Q: What does the try's gap plus its shift to 300 K, by r²SCAN's harmonic phonons, and in part a learned potential's expansion of a structure that it relaxed and DFT didn't give for ordered In0.5Ga0.25Al0.25P [I-42m]?
A: The renormalized bandgap at 300 K with phonons from r²SCAN is 1.65 eV.